Calculated properties

ordered Ga0.25Al0.75P [P-43m], sodium substituting for gallium, chemically ordered alloy
functional: HSE06
distance from the Na atom to its nearest neighbour, P (charge -2): 2.59 Å
displacement of the Na atom from the lattice site (charge -2): 0.02 Å